Calculated properties

Compound, Case, Method, Remark, net Rh deposition per ALD cycle at 100 °C [atoms/nm²]
"thermal ALD of Rh on Rh(111) from [RhCl(CO)2]2, then CH3CH2I, then H2", "doses: 10 Pa for 2 s then 100 Pa for 10 s then 100 Pa for 10 s, with 5 s purges", a mean-field microkinetic model on RPBE//rev-vdW-DF2 (worse than guessing on published processes), "this model missed its lab check; the model has no sink for the precursor's carbon, so any that stays limits growth; self-limited growth", 1.9